Computed values

gas-phase protolysis of the rhodium precursor Rh(acac)(cod) by H$_2$O$_2$ to give Rh(OOH)(cod) + Hacac (enol), Hacac: acetylacetone (enol), acac: acetylacetonate, cod: 1,5-cyclooctadiene
functional: ωB97X-D3(BJ)
reaction entropy ΔS$_r$ (298 K, 1 bar): 28.7 J/(mol K)
zero-point energy correction to the reaction enthalpy: 0.3 kJ/mol

the product complex of the gas-phase protolysis Sn(N(CH3)2)4 + N2H4 → Sn(N(CH3)2)3(NH2NH) + HN(CH3)2, singlet
functional: PW6B95-D3(BJ)//ωB97X-D3(BJ)
remark: not checked against measurements
relative enthalpy at 298 K (vs. separated reactants): -39.5 kJ/mol